Computed values

(11-20) AsGa2InSb2 surface (P3m1), 8.6 Å slab by revPBE+D3 -> ionization potential 4.43 eV
Al3La3N2O6 (Cm), neutral aluminum vacancy defect (4-fold site), 28-atom simulation cell by r²SCAN -> net spin moment of the cell 3 μB, largest spin moment on one atom 0.817 μB
TiAlC2 (R-3m), (10-10) surface, 3.6 Å film by LDA -> calculated band gap 0.00 eV
monoclinic Cr5Te8, neutral native chromium interstitial, 26-site supercell, μ_Te at the Te-rich limit by MACE-MPA-0 (machine-learned potential) -> defect formation energy 0.82 eV
SiH (P-3m1), sheet, 5 layers by r²SCAN -> ionization potential 5.27 eV
Ge13Si (R3m), neutral Ge vacancy (site 10 of 13), 42-atom cell, Ge-rich by r²SCAN (remark: doubtful) -> defect formation energy 2.76 eV
AsCuSiZr (P4/nmm) by WC -> density of states within about 0.4 eV of the Fermi level 0.186 states/eV per atom
Ru2PtNi (P4mm), (110) surface, 3.8 Å film by r²SCAN (remark: doubtful: it includes the strain energy of another functional's geometry) -> surface energy 2.59 J/m²
ordered Cs0.5Li1.5S (P-3m1) by PBE -> hole mass (harmonic mean over directions) 2.704 m_e
Sb2Te3 (Pnma), 2D sheet, 1 monolayer by PBE+D3 -> calculated smallest direct gap 0.833 eV
NbWS4 (P-6m2), N substituting for S (next to 3 W), 1 in 16 by PBE+D3(BJ) -> lattice constant a 3.212 Å, lattice constant c 12.00 Å, mean distance from the doped site to its 3 nearest neighbours 2.020 Å, change in volume per atom -0.684 %
Al4As2GaIn3P6 (Pm) by PET-OMat-S+D3(BJ) (machine-learned potential) -> energy of formation -0.35 eV per atom